| Compound | Symmetry | System | Theory | Remark | Result |
|---|---|---|---|---|---|
| cubic V3Si | - | Fe_V, 1/24 substitution | r2SCAN meta-GGA | - | N(E) within ~0.4 eV of EF 1.075 states/eV per atom |
| InAlAsSb | R3m | Ge_Al, 1/7 substitution | DFT (PBE) | - | N(E) within ~0.4 eV of EF 0.141 states/eV per atom |
| Ni4GeSi3 | Pm | As_Si (site 1 of 3), 1/12 substitution | DFT (PBE) | - | N(E) within ~0.4 eV of EF 0.328 states/eV per atom |
| TaHfSe4 | P-6m2 | As substituting for Se (next to 3 Hf), 1 in 16 | PBE+D3(BJ) | - | N(E) within ~0.4 eV of EF 0.534 states/eV per atom |
| Si6C5Ge | Cm | Ga substituting for Si (site 2 of 6), 5.56% Ga | r2SCAN meta-GGA | - | N(E) within ~0.4 eV of EF 0.054 states/eV per atom |
| IrPtSi2 | P2_1/m | In_Ir, 1/8 substitution | DFT (PBEsol) | - | N(E) within ~0.4 eV of EF 0.217 states/eV per atom |
| NiAs-type CrSb | - | (11-20) facet, 6.0 Å thick | DFT (PBE) | - | N(E) within ~0.4 eV of EF 0.664 states/eV per atom; spin polarization around the Fermi energy 26.65 %; maximum spin magnetic moment on a single atom 3.294 Bohr magnetons |
| SrAgNiAs2 | I-4m2 | P_As, +2% equibiaxial strain parallel to (001), P doping level 25% | DFT (PBEsol) | - | N(E) within ~0.4 eV of EF 0.360 states/eV per atom |
| TaNbN2 | Pmm2 | - | DFT-LDA | - | N(E) within ~0.4 eV of EF 0.098 states/eV per atom |
| Si5Ge3Sn2 | R3m | Sb_Sn (next to 4 Si), dopant: Sb, 25% | optB88-vdW | - | N(E) within ~0.4 eV of EF 0.218 states/eV per atom |
| CuGeAs | F-43m | As_Cu^0, supercell size: 24 atoms | DFT-LDA | - | N(E) within ~0.4 eV of EF 0.327 states/eV per atom |
| ScNbSi4 | I4/mmm | C_i^0, supercell size: 24 atoms | DFT (PBE) | - | N(E) within ~0.4 eV of EF 0.454 states/eV per atom |
| Hf2WTiO8 | Cmmm | neutral Hf vacancy, 24-atom cell | DFT (PBE) | doubtful | N(E) within ~0.4 eV of EF 0.000 states/eV per atom |
| IrCuAl2 | Pmmm | V_Cu^0, -3% biaxial strain in the (100) plane, 32-atom supercell | DFT (PBE) | - | N(E) within ~0.4 eV of EF 0.339 states/eV per atom |
| Zr2Sc4VTe2 | Amm2 | - | DFT-LDA | - | N(E) within ~0.4 eV of EF 0.838 states/eV per atom; mixing energy relative to Zr6VTe2 and Sc6VTe2 in the P-62m structure -28.95 meV per atom |
| Ag5CuSn2 | Pm | Au_Ag (site 2 of 5), with 20% gold and +0.8% equibiaxial strain parallel to (001) in the ordered crystal's frame | r2SCAN meta-GGA | - | N(E) within ~0.4 eV of EF 0.263 states/eV per atom |